Relaxed structures from a DFT study of a Ga vacancy near the interface of SiO2 on the polar faces of Al0.25Ga0.75N

They can include metastable forms and reference structures, such as a clean host or a free molecule. Learned potentials proposed many of the starting structures, and made any amorphous part.

A periodic cell (Al20Ga58H6N75O73Si33, charge +3), relaxed in HSE06:
265
Lattice="11.4786 0 0 -0.4415 11.4701 0 0.8757 -0.6175 24.9292" pbc="T T T"
N 8.637 7.179 0.471
N 5.632 7.817 0.461
N 9.434 4.138 0.619
N 6.273 4.912 0.651
N 0.2 6.486 0.652
N 4.708 10.78 0.748
N 7.25 1.894 0.787
N 1.077 3.44 0.804
N 3.316 5.776 0.759
N 10.798 9.574 0.831
N 7.827 10.325 0.81
N 1.915 0.549 0.897
N 10.439 1.113 0.875
N 4.185 2.744 0.893
N 4.095 9.872 0.852
Ga 8.087 5.421 1.228
Ga 11.155 4.719 1.31
Al 5.094 6.268 1.343
Ga 10.343 7.724 1.295
Ga 7.21 8.478 1.286
Al 0.971 10.26 1.317
Ga 9.077 2.401 1.369
Ga 2.833 4.022 1.419
Al 9.53 10.853 1.445
Ga 7.085 0.155 1.486
Al 0.577 1.745 1.482
Ga 5.97 3.213 1.464
Ga 1.856 6.774 1.498
Ga 3.528 1.168 1.602
N 11.207 4.714 3.248
N 8.077 5.46 3.195
N 5.058 6.243 3.243
N 10.317 7.736 3.231
N 7.198 8.496 3.227
N 1.149 10.012 3.157
N 6.812 0.113 3.321
N 0.663 1.675 3.319
N 9.009 2.409 3.298
N 2.854 4.026 3.336
N 1.987 7.027 3.333
N 9.476 10.809 3.296
N 3.765 0.903 3.393
N 5.956 3.234 3.362
N 4.153 9.247 3.43
Ga 9.426 4.218 3.926
Al 6.365 5.012 3.924
Ga 8.535 7.236 3.909
Al 5.443 8.029 3.903
Al 2.461 8.804 3.934
Ga 10.811 9.512 3.899
Ga 1.954 0.348 3.965
Ga 10.35 1.138 3.958
Ga 7.249 1.917 4.004
Ga 4.192 2.735 4.03
Ga 1.067 3.472 3.975
Al 3.341 5.772 3.956
Ga 0.157 6.487 3.964
Ga 7.701 10.255 3.964
Ga 4.612 10.979 3.994
N 6.364 4.981 5.806
N 3.273 5.772 5.827
N 8.56 7.257 5.844
N 5.473 8.018 5.814
N 2.402 8.753 5.848
N 10.805 9.531 5.817
N 1.963 0.355 5.859
N 10.35 1.129 5.867
N 7.226 1.861 5.907
N 4.151 2.684 5.921
N 1.029 3.464 5.882
N 9.476 4.223 5.855
N 0.208 6.457 5.882
N 7.655 10.321 5.886
N 4.638 11.05 5.929
Al 6.801 0.107 6.53
Ga 3.736 0.863 6.531
Ga 0.641 1.645 6.52
Ga 9.016 2.414 6.493
Ga 5.941 3.213 6.541
Ga 2.807 3.987 6.51
Al 11.208 4.702 6.495
Ga 8.114 5.476 6.54
Ga 5.059 6.26 6.546
Al 1.958 6.996 6.463
Ga 10.327 7.761 6.503
Ga 7.209 8.51 6.544
Al 4.178 9.261 6.453
Ga 1.079 10.04 6.516
Ga 9.462 10.797 6.489
N 1.955 6.962 8.344
N 6.796 0.121 8.406
N 0.675 1.591 8.439
N 9.006 2.394 8.393
N 2.832 3.931 8.42
N 11.206 4.672 8.361
N 10.306 7.782 8.429
N 4.21 9.241 8.367
N 9.47 10.777 8.404
N 3.696 0.901 8.46
N 5.896 3.239 8.469
N 8.064 5.451 8.478
N 5.091 6.249 8.516
N 7.171 8.491 8.487
N 1.089 10.108 8.451
Ga 2.414 8.768 8.931
Ga 10.335 1.11 9.015
Al 4.141 2.69 8.979
Ga 0.145 6.469 8.978
Ga 7.69 10.292 9.043
Al 1.982 0.382 9.094
Ga 7.239 1.917 9.065
Ga 1.055 3.4 9.086
Ga 9.441 4.174 9.057
Ga 3.305 5.697 9.072
Ga 8.544 7.245 9.144
Ga 10.804 9.547 9.126
Ga 4.588 11.047 9.052
Al 6.349 4.964 9.178
Al 5.449 8.017 9.175
N 4.105 2.739 10.803
N 2.382 8.691 10.847
N 10.32 1.121 10.905
N 0.178 6.489 10.895
N 7.721 10.297 10.949
N 2.016 0.394 11.032
N 7.275 1.92 11.001
N 1.01 3.312 11.018
N 9.452 4.109 10.957
N 3.224 5.732 11.038
N 4.55 11.028 11.028
N 6.332 4.942 11.13
N 8.559 7.242 11.073
N 10.851 9.583 11.108
Al 1.898 6.963 11.205
N 5.366 8.08 11.155
Ga 6.812 0.114 11.545
Ga 3.829 1.012 11.536
Al 0.568 1.537 11.599
Al 9.043 2.373 11.587
Ga 5.839 3.089 11.602
Ga 11.215 4.676 11.566
Ga 1.206 10.049 11.604
Ga 9.457 10.836 11.591
Ga 2.768 3.903 11.682
Ga 8.179 5.409 11.703
Ga 7.238 8.542 11.705
Al 3.963 9.332 11.655
Ga 4.987 6.226 11.842
Ga 10.354 7.741 11.778
O 5.073 1.976 13.037
O 2.666 9.677 13.095
O 11.713 0.916 13.198
H 2.827 3.817 13.205
O 6.926 -0.084 13.313
O 9.329 2.125 13.273
O 11.373 5.136 13.302
H 10.559 7.848 13.297
O 8.686 5.222 13.416
O 7.531 8.906 13.471
O 4.941 6.081 13.67
O 9.073 11.031 13.751
Si 10.302 1.065 13.982
Si 7.489 10.395 14.055
Si 10.071 5.214 14.231
Si 5.185 2.26 14.649
Si 2.96 9.258 14.682
O 6.357 3.393 14.814
O 3.232 7.684 14.766
O 4.338 10.046 14.894
Si 4.122 6.345 15.031
O 3.704 2.679 15.138
O 10.054 6.528 15.216
O 10.155 3.984 15.274
O 3.003 5.196 15.32
O 10.633 1.434 15.516
O 5.602 1.007 15.559
O 6.879 10.443 15.571
O 1.15 3.215 15.742
O 1.774 9.596 15.734
Si 5.335 10.907 15.817
Si 2.688 3.703 15.857
Si 11.065 2.924 16.046
O 7.725 5.514 15.95
Si 7.102 4.004 16.123
Si 8.897 6.608 16.318
O 5.04 6.528 16.402
O 8.511 8.191 16.542
O 10.766 9.61 16.56
O 8.119 2.935 16.794
Si 0.827 9.4 17.036
O 5.922 4.203 17.22
Si 9.352 9.337 17.312
O 4.786 10.598 17.311
O 3.014 3.677 17.429
O 10.617 3.001 17.616
O 8.516 10.694 17.647
Si 5.577 5.7 17.721
O 9.433 6.149 17.782
O 0.989 7.942 17.778
Si 9.069 2.904 18.114
O 1.216 10.561 18.126
O 6.897 6.209 18.582
Si 3.09 4.571 18.743
Si 5.262 -0.336 18.814
O 1.785 5.532 18.838
O 4.371 5.561 18.789
O 9.787 8.863 18.814
Si 8.369 0.015 18.939
O 8.902 1.522 18.941
Si 8.419 5.71 18.959
O 6.788 0.033 19.1
O 4.363 0.986 19.077
O 8.584 4.102 19.112
Si 1.343 7.057 19.096
Si 1.444 -0.352 19.63
O 2.606 7.812 19.795
O 4.354 9.883 19.781
O 1.919 1.168 19.878
O 3.237 3.442 19.901
Si 3.387 1.848 20.053
Si 9.805 9.796 20.13
O 10.948 10.93 20.096
O 11.599 6.932 20.174
O 8.939 6.41 20.338
O 8.402 10.614 20.276
Si 3.094 9.164 20.481
O 1.883 10.203 20.644
Si 10.234 7.116 20.987
O 9.983 8.696 21.287
O 4.028 1.709 21.551
O 6.073 0.048 21.817
O 3.484 8.791 22.039
Ga 6.411 10.03 22.343
Si 5.218 1.227 22.494
O 10.321 6.502 22.55
O 6.104 8.306 22.758
O 1.323 7.426 23.047
O 6.035 2.474 23.192
O 8.865 3.801 23.223
O 7.756 6.07 23.247
O 1.746 0.365 23.328
O 10.476 1.817 23.334
O 11.565 4.234 23.273
O 2.807 4.911 23.285
O 5.443 5.708 23.334
Si 2.681 8.206 23.288
O 7.654 10.679 23.463
Ga 1.123 5.658 23.562
O 8.682 8.269 23.563
O 10.33 10.28 23.596
O 4.417 0.363 23.724
Si 10.315 3.354 23.726
Ga 7.133 3.955 23.652
Si 9.196 6.745 23.67
Si 6.457 7.029 23.681
Ga 11.478 0.453 23.824
Si 3.977 5.653 24.023
Si 8.875 9.798 23.985
Si 2.973 -0.239 24.095
O 3.591 7.254 24.279
O 2.502 9.535 24.311
H 8.116 1.22 24.696
H 1.98 2.836 24.71
H 11.6 9.008 24.74
H 5.123 2.113 24.803

A periodic cell (Al20Ga58H6N75O73Si33, charge +2, net moment 1 μB), relaxed in HSE06:
265
Lattice="11.4786 0 0 -0.4415 11.4701 0 0.8757 -0.6175 24.9292" pbc="T T T"
N 8.632 7.152 0.484
N 5.617 7.777 0.466
N 9.425 4.111 0.64
N 6.262 4.881 0.679
N 0.194 6.469 0.67
N 7.248 1.868 0.823
N 1.064 3.415 0.826
N 3.301 5.734 0.785
N 7.791 10.303 0.821
N 4.622 11.184 0.771
N 1.905 0.519 0.928
N 10.428 1.093 0.908
N 4.172 2.685 0.944
N 10.776 9.555 0.855
Ga 8.073 5.398 1.239
Ga 11.145 4.693 1.322
Ga 10.328 7.706 1.308
Ga 7.169 8.47 1.289
Al 0.951 10.242 1.335
Ga 9.055 2.368 1.394
Ga 2.832 3.956 1.443
Al 5.082 6.241 1.358
Ga 6.961 0.093 1.475
Al 0.582 1.715 1.504
Ga 5.955 3.178 1.483
Ga 1.851 6.735 1.521
Al 9.49 10.834 1.456
Ga 3.643 0.982 1.571
N 8.064 5.446 3.211
N 10.304 7.72 3.246
N 7.182 8.483 3.237
N 1.129 9.997 3.178
N 6.805 0.102 3.347
N 0.643 1.662 3.344
N 8.999 2.398 3.324
N 11.195 4.703 3.263
N 5.044 6.229 3.26
N 9.46 10.793 3.312
N 3.744 0.891 3.423
N 5.942 3.218 3.387
N 2.837 4.014 3.361
N 1.975 7.012 3.353
N 4.138 9.243 3.429
Ga 9.413 4.205 3.933
Al 6.35 4.993 3.931
Ga 8.516 7.225 3.91
Al 5.424 8.025 3.898
Al 2.452 8.797 3.932
Ga 10.796 9.501 3.904
Ga 1.953 0.344 3.967
Ga 10.336 1.123 3.965
Ga 7.236 1.894 4.009
Ga 4.169 2.704 4.027
Ga 1.055 3.458 3.984
Al 3.329 5.755 3.966
Ga 0.145 6.474 3.972
Ga 7.679 10.25 3.965
Ga 4.596 10.974 3.993
N 6.353 4.972 5.818
N 3.262 5.762 5.841
N 5.46 8.009 5.819
N 10.792 9.519 5.828
N 1.949 0.344 5.872
N 10.337 1.117 5.88
N 7.216 1.851 5.922
N 4.14 2.674 5.932
N 1.017 3.454 5.896
N 9.465 4.214 5.868
N 0.197 6.446 5.895
N 8.547 7.246 5.852
N 2.391 8.742 5.856
N 7.644 10.309 5.897
N 4.627 11.039 5.946
Al 4.166 9.254 6.449
Al 6.789 0.096 6.529
Ga 3.724 0.852 6.529
Ga 0.629 1.632 6.52
Ga 9.004 2.404 6.494
Ga 5.928 3.201 6.539
Ga 2.798 3.974 6.51
Al 11.197 4.692 6.5
Ga 8.103 5.466 6.541
Ga 5.049 6.252 6.545
Al 1.948 6.987 6.465
Ga 10.314 7.751 6.502
Ga 7.196 8.501 6.541
Ga 1.068 10.03 6.514
Ga 9.448 10.785 6.489
N 6.788 0.113 8.412
N 0.664 1.584 8.446
N 8.998 2.388 8.4
N 2.823 3.923 8.426
N 11.197 4.665 8.369
N 1.946 6.954 8.352
N 10.296 7.774 8.433
N 4.2 9.231 8.371
N 9.46 10.77 8.41
N 3.686 0.893 8.466
N 5.887 3.232 8.475
N 8.055 5.444 8.485
N 5.083 6.242 8.522
N 7.161 8.483 8.491
N 1.079 10.099 8.456
Ga 2.405 8.761 8.929
Ga 10.326 1.103 9.013
Al 4.133 2.682 8.977
Ga 0.135 6.463 8.975
Ga 7.681 10.284 9.039
Ga 4.58 11.039 9.044
Al 1.971 0.373 9.087
Ga 7.23 1.911 9.062
Ga 1.047 3.393 9.084
Ga 9.431 4.167 9.058
Ga 3.298 5.688 9.07
Ga 8.534 7.239 9.141
Ga 10.795 9.539 9.122
Al 6.341 4.956 9.176
Al 5.441 8.01 9.172
N 4.099 2.732 10.805
N 2.375 8.685 10.85
N 10.313 1.116 10.907
N 0.17 6.485 10.893
N 7.713 10.292 10.948
N 2.006 0.387 11.029
N 7.27 1.916 11
N 1.004 3.308 11.02
N 9.446 4.105 10.961
N 3.219 5.726 11.042
N 4.544 11.022 11.028
N 6.327 4.937 11.131
N 8.552 7.238 11.073
N 10.843 9.578 11.108
Al 1.891 6.957 11.195
N 5.36 8.077 11.156
Ga 6.806 0.111 11.54
Ga 3.817 1.001 11.516
Al 0.561 1.534 11.594
Al 9.037 2.369 11.586
Ga 5.835 3.085 11.601
Ga 11.21 4.673 11.562
Ga 1.197 10.042 11.595
Ga 9.45 10.831 11.584
Ga 2.763 3.897 11.682
Ga 8.173 5.407 11.701
Ga 7.232 8.539 11.703
Al 3.957 9.328 11.654
Ga 4.983 6.223 11.835
Ga 10.347 7.736 11.774
O 5.087 1.99 13.044
O 2.671 9.686 13.095
O 11.715 0.927 13.2
H 2.818 3.806 13.205
O 6.931 -0.082 13.308
O 9.326 2.129 13.274
O 11.38 5.146 13.296
H 10.554 7.847 13.293
O 8.692 5.242 13.415
O 7.537 8.908 13.468
O 4.954 6.088 13.665
O 9.078 11.036 13.751
Si 10.303 1.072 13.981
Si 7.495 10.398 14.049
Si 10.079 5.229 14.226
Si 5.201 2.277 14.651
Si 2.971 9.275 14.681
O 6.368 3.418 14.814
O 3.253 7.702 14.758
O 4.342 10.075 14.896
Si 4.135 6.359 15.023
O 3.721 2.696 15.144
O 10.07 6.54 15.216
O 10.164 3.995 15.261
O 3.009 5.214 15.302
O 10.638 1.447 15.514
O 5.624 1.026 15.562
O 6.89 10.449 15.563
O 1.16 3.228 15.725
O 1.787 9.601 15.736
Si 2.696 3.723 15.845
Si 5.351 10.923 15.819
O 7.736 5.544 15.946
Si 11.075 2.939 16.036
Si 7.115 4.033 16.119
Si 8.913 6.634 16.317
O 5.052 6.544 16.393
O 8.536 8.217 16.536
O 10.789 9.635 16.564
O 8.135 2.967 16.783
Si 0.846 9.413 17.046
O 5.936 4.227 17.218
Si 9.371 9.366 17.316
O 4.825 10.602 17.313
O 3.014 3.715 17.416
O 10.632 3.031 17.606
O 8.524 10.719 17.63
Si 5.59 5.725 17.717
O 9.446 6.173 17.781
O 1.002 7.955 17.787
Si 9.083 2.933 18.105
O 1.255 10.57 18.13
O 6.91 6.236 18.573
Si 3.101 4.598 18.737
Si 5.294 -0.333 18.821
O 1.796 5.555 18.85
O 4.379 5.593 18.778
O 9.81 8.89 18.812
Si 8.396 0.038 18.938
O 8.915 1.551 18.918
O 4.384 0.989 19.047
Si 8.431 5.739 18.961
O 6.813 0.055 19.116
O 8.596 4.13 19.103
Si 1.349 7.078 19.115
Si 1.488 -0.336 19.635
O 2.607 7.832 19.817
O 4.375 9.879 19.767
O 1.948 1.193 19.853
O 3.264 3.46 19.876
Si 3.421 1.864 20.027
Si 9.836 9.823 20.134
O 11.001 10.934 20.103
O 11.6 6.945 20.181
O 8.947 6.435 20.337
O 8.469 10.673 20.254
Si 3.126 9.179 20.5
O 1.935 10.24 20.656
Si 10.238 7.136 21.005
O 10 8.717 21.29
O 4.076 1.739 21.506
O 5.981 -0.054 21.932
O 3.508 8.799 22.058
Si 5.188 1.216 22.517
O 10.319 6.508 22.556
Ga 6.235 9.933 22.612
O 6.113 8.146 22.685
O 1.356 7.395 23.038
O 6.041 2.442 23.202
O 8.847 3.751 23.244
O 1.688 0.313 23.342
O 10.483 1.803 23.34
O 11.538 4.235 23.294
O 2.802 4.878 23.306
O 7.769 6.011 23.269
Si 2.704 8.188 23.304
O 5.455 5.604 23.374
O 7.675 10.654 23.418
Ga 1.125 5.639 23.585
O 8.664 8.234 23.572
O 10.323 10.237 23.641
O 4.288 0.475 23.728
Si 10.302 3.331 23.749
Ga 7.114 3.924 23.68
Si 9.192 6.719 23.686
Si 6.454 6.951 23.699
Ga 11.439 0.423 23.865
Si 3.978 5.608 24.049
Si 8.854 9.765 23.995
Si 2.921 -0.251 24.127
O 3.623 7.225 24.276
O 2.48 9.51 24.322
H 8.106 1.206 24.731
H 1.973 2.804 24.733
N 5.281 9.971 24.726
H 11.577 8.997 24.765
H 5.106 2.06 24.856

A periodic cell (Al20Ga58H6N75O73Si33, charge +2, net moment 1 μB), relaxed in HSE06:
265
Lattice="11.4786 0 0 -0.4415 11.4701 0 0.8757 -0.6175 24.9292" pbc="T T T"
N 8.644 7.169 0.475
N 5.649 7.775 0.488
N 9.421 4.113 0.638
N 6.272 4.891 0.673
N 0.199 6.473 0.671
N 7.23 1.851 0.816
N 1.067 3.427 0.824
N 3.309 5.761 0.784
N 7.817 10.305 0.836
N 1.928 0.536 0.91
N 10.438 1.103 0.9
N 4.172 2.733 0.919
N 10.825 9.575 0.856
N 3.941 10.015 0.964
N 4.505 11.045 0.974
Ga 8.083 5.411 1.236
Ga 11.145 4.698 1.322
Ga 10.347 7.725 1.302
Ga 7.197 8.472 1.304
Al 1.033 10.243 1.328
Ga 6.911 0.063 1.433
Ga 9.046 2.36 1.385
Ga 2.831 3.984 1.44
Al 5.091 6.248 1.365
Ga 3.662 1.035 1.547
Al 0.597 1.718 1.494
Ga 5.96 3.185 1.477
Ga 1.855 6.756 1.522
Al 9.52 10.844 1.461
N 8.071 5.454 3.208
N 10.313 7.731 3.242
N 7.193 8.486 3.247
N 1.146 10.006 3.185
N 6.801 0.099 3.326
N 0.651 1.669 3.337
N 9.001 2.401 3.316
N 11.197 4.709 3.263
N 5.052 6.233 3.266
N 9.471 10.8 3.314
N 3.749 0.91 3.412
N 5.947 3.224 3.38
N 2.841 4.026 3.359
N 1.98 7.021 3.356
N 4.149 9.24 3.503
Ga 9.416 4.207 3.929
Al 6.358 4.996 3.931
Ga 8.53 7.231 3.913
Al 5.441 8.021 3.919
Ga 10.812 9.512 3.902
Ga 1.964 0.355 3.961
Ga 10.344 1.131 3.961
Ga 7.237 1.89 3.994
Ga 4.172 2.713 4.026
Ga 1.06 3.464 3.98
Al 3.335 5.764 3.969
Ga 0.15 6.48 3.971
Al 2.453 8.801 3.953
Ga 7.684 10.261 3.957
Ga 4.599 10.992 4.007
N 6.361 4.973 5.818
N 3.268 5.768 5.844
N 5.474 8.005 5.835
N 10.797 9.524 5.828
N 1.954 0.35 5.869
N 10.342 1.122 5.877
N 7.22 1.852 5.912
N 4.144 2.681 5.932
N 1.022 3.459 5.894
N 9.469 4.216 5.865
N 0.201 6.449 5.895
N 8.557 7.249 5.854
N 2.389 8.743 5.873
N 7.648 10.314 5.893
N 4.631 11.049 5.954
Al 4.173 9.255 6.441
Al 6.795 0.1 6.53
Ga 3.727 0.86 6.531
Ga 0.634 1.637 6.517
Ga 9.006 2.406 6.489
Ga 5.934 3.202 6.536
Ga 2.802 3.979 6.509
Al 11.201 4.694 6.498
Ga 8.109 5.469 6.541
Al 1.951 6.989 6.472
Ga 10.322 7.756 6.503
Ga 7.207 8.505 6.544
Ga 1.071 10.038 6.516
Ga 9.453 10.79 6.485
Ga 5.056 6.25 6.551
N 6.793 0.116 8.413
N 0.667 1.587 8.445
N 9 2.39 8.397
N 2.826 3.926 8.426
N 11.2 4.667 8.368
N 1.949 6.955 8.358
N 10.3 7.777 8.435
N 4.206 9.234 8.37
N 9.464 10.773 8.409
N 3.689 0.896 8.469
N 5.892 3.234 8.474
N 8.059 5.447 8.486
N 5.087 6.242 8.527
N 7.168 8.486 8.495
N 1.082 10.104 8.458
Ga 2.41 8.765 8.925
Ga 10.329 1.106 9.011
Al 4.137 2.685 8.976
Ga 0.137 6.463 8.977
Ga 7.685 10.287 9.04
Ga 4.584 11.04 9.042
Al 1.974 0.377 9.088
Ga 7.234 1.913 9.062
Ga 1.05 3.395 9.084
Ga 9.434 4.168 9.057
Ga 3.302 5.689 9.072
Ga 8.539 7.24 9.143
Ga 10.798 9.542 9.12
Al 6.345 4.958 9.177
Al 5.445 8.013 9.171
N 4.101 2.735 10.805
N 2.378 8.688 10.846
N 10.315 1.118 10.906
N 0.172 6.486 10.896
N 2.007 0.39 11.03
N 7.272 1.917 11.002
N 1.006 3.309 11.02
N 9.448 4.106 10.96
N 3.221 5.728 11.044
N 7.715 10.294 10.951
N 4.546 11.024 11.027
N 6.329 4.938 11.133
N 8.555 7.239 11.076
N 10.845 9.579 11.108
Al 1.894 6.96 11.189
N 5.363 8.077 11.158
Ga 6.807 0.112 11.542
Ga 3.82 1.003 11.514
Al 0.563 1.536 11.595
Al 9.038 2.37 11.586
Ga 5.837 3.086 11.6
Ga 11.212 4.673 11.563
Ga 1.199 10.043 11.591
Ga 9.452 10.833 11.58
Ga 2.765 3.898 11.683
Ga 8.175 5.407 11.701
Ga 7.235 8.54 11.704
Al 3.959 9.328 11.651
Ga 4.984 6.223 11.837
Ga 10.35 7.738 11.776
O 5.086 1.988 13.042
O 2.672 9.677 13.093
O 11.713 0.926 13.2
H 2.819 3.808 13.206
O 6.928 -0.082 13.311
O 9.326 2.13 13.275
O 11.375 5.138 13.3
H 10.557 7.847 13.295
O 8.686 5.233 13.418
O 7.533 8.908 13.472
O 4.948 6.085 13.669
O 9.074 11.036 13.757
Si 10.3 1.07 13.981
Si 7.492 10.398 14.052
Si 10.073 5.222 14.228
Si 5.196 2.272 14.649
Si 2.967 9.268 14.679
O 6.363 3.41 14.818
O 3.246 7.695 14.769
O 4.34 10.064 14.894
Si 4.13 6.352 15.029
O 3.714 2.689 15.141
O 10.061 6.535 15.215
O 10.158 3.993 15.271
O 3.006 5.206 15.313
O 10.635 1.444 15.516
O 5.615 1.021 15.561
O 6.883 10.447 15.568
O 1.155 3.223 15.734
O 1.78 9.599 15.729
Si 5.342 10.919 15.817
Si 2.693 3.714 15.851
O 7.729 5.534 15.95
Si 11.069 2.934 16.041
Si 7.109 4.022 16.123
Si 8.904 6.625 16.316
O 5.047 6.535 16.4
O 8.525 8.208 16.537
O 10.778 9.629 16.554
O 8.129 2.955 16.79
Si 0.835 9.402 17.034
O 5.931 4.216 17.224
Si 9.365 9.357 17.31
O 4.801 10.604 17.31
O 3.017 3.693 17.422
O 10.627 3.019 17.612
O 8.526 10.714 17.633
Si 5.583 5.713 17.722
O 9.438 6.164 17.78
O 0.979 7.937 17.763
Si 9.078 2.923 18.111
O 1.241 10.553 18.127
O 6.902 6.225 18.579
Si 3.093 4.582 18.74
Si 5.281 -0.335 18.817
O 1.786 5.539 18.835
O 4.373 5.576 18.784
O 9.803 8.883 18.807
Si 8.389 0.029 18.936
O 8.91 1.541 18.93
Si 8.425 5.73 18.961
O 6.806 0.041 19.097
O 4.383 0.99 19.067
O 8.591 4.121 19.107
Si 1.337 7.063 19.091
Si 1.474 -0.349 19.631
O 2.602 7.828 19.768
O 4.369 9.878 19.769
O 1.94 1.176 19.857
O 3.249 3.45 19.888
Si 3.407 1.855 20.045
Si 9.828 9.812 20.129
O 10.98 10.934 20.093
O 11.596 6.936 20.168
O 8.941 6.431 20.334
O 8.443 10.646 20.261
Si 3.112 9.161 20.478
O 1.916 10.218 20.649
Si 10.238 7.126 20.999
O 10.002 8.709 21.282
O 4.049 1.724 21.533
O 6.05 0.018 21.842
O 3.501 8.754 22.02
Si 5.209 1.223 22.507
O 10.312 6.507 22.55
Ga 6.323 10.006 22.467
O 6.076 8.266 22.793
O 1.336 7.395 23.025
O 6.041 2.464 23.188
O 8.857 3.789 23.235
O 1.724 0.383 23.346
O 10.473 1.813 23.339
O 11.547 4.237 23.293
O 2.81 4.887 23.307
O 7.755 6.059 23.253
Si 2.684 8.193 23.28
O 5.445 5.674 23.366
O 7.618 10.662 23.514
Ga 1.131 5.642 23.589
O 8.674 8.264 23.556
O 10.3 10.282 23.61
O 4.379 0.381 23.709
Si 10.304 3.343 23.748
Ga 7.126 3.942 23.678
Si 9.19 6.742 23.68
Si 6.452 7.001 23.724
Ga 11.461 0.448 23.86
Si 8.854 9.785 24.019
Si 2.949 -0.237 24.111
Si 3.974 5.637 24.05
O 3.587 7.242 24.278
O 2.467 9.537 24.255
H 8.091 1.204 24.725
H 1.978 2.817 24.731
H 5.116 2.113 24.832
H 11.627 9.011 24.766
